2H-S₂Ta, two-dimensional crystal, 2 monolayers by PBE => mean density of states in a window of roughly ±0.2 eV centred on EF 0.743 states/eV per atom
W3Ge2Si4 (C2/m) by RPBE (remark: doubtful) => mean density of states in a window of roughly ±0.2 eV centred on EF 0.128 states/eV per atom
hcp Y (P63/mmc) by rVV10 => mean density of states in a window of roughly ±0.2 eV centred on EF 2.000 states/eV per atom, mean carrier speed at the Fermi energy 2.625 10⁵ m/s
β-FeB (Pnma), (010) surface, 5.9 Å film by r2SCAN => mean density of states in a window of roughly ±0.2 eV centred on EF 0.537 states/eV per atom, spin polarization near EF -57.28 %, largest local spin magnetic moment μ_spin 2.192 μB
TiNbO4 (P-421m), (100) surface, 4.7 Å film by LDA => mean density of states in a window of roughly ±0.2 eV centred on EF 0.591 states/eV per atom
(010) O₄TiW surface (Cmmm), slab thickness = 6.9 Å by PBEsol => mean density of states in a window of roughly ±0.2 eV centred on EF 0.725 states/eV per atom
(111) body-centered cubic Nb surface, slab thickness = 3.8 Å by PBE => mean density of states in a window of roughly ±0.2 eV centred on EF 1.184 states/eV per atom
Pd (Fm-3m), (111) surface, 17.9 Å film by PBE => mean density of states in a window of roughly ±0.2 eV centred on EF 2.278 states/eV per atom